Computed values

According to MS2, cubic PdTiGe in F-43m has a harmonic mean of the directional hole effective masses of 0.816 m0. At the r2SCAN+D3(BJ)-ATM+SOC level, CsRbGe2F6 in Pm shows a theoretical smallest direct gap of 4.056 eV. According to DFT (PBEsol), trigonal Zn5Cd3S5Se3 in P3m1 has a compression modulus of 66 GPa. According to DFT-LDA, trigonal WTaS3Te in P3m1 (+3% [1-100] uniaxial strain, lateral dimensions fixed) has an electronic DOS in a window of about ±0.2 eV centered on the Fermi energy of 0.444 states/eV per atom. According to HSE06+D3(BJ), rhombohedral magnesium thioaluminate (MgAl2S4) in R-3m has a softest optical mode frequency at q = 0 (negative if unstable) of 60.33 cm⁻¹. At the SevenNet-0+D3(BJ) (machine-learned potential) level, triclinic Ga3InS2Se4 in P1 shows a formation energy from the elements of -0.6 eV per atom. According to PET-OMAD-S (machine-learned potential), trigonal Tl2Lu2SSe3 in P3m1 has an arithmetic mean of the Voigt and Reuss shear moduli of 19.74 GPa, a Young's modulus E in the Hill approximation of 51.50 GPa, a c11 of 63.82 GPa, a c12 of 30.39 GPa, a c13 of 31.44 GPa and a c33 of 83.65 GPa. At the DFT (PBEsol) level, Y2Cu3Zn in Cm shows a ρ(300 K) of 36 μΩ-cm.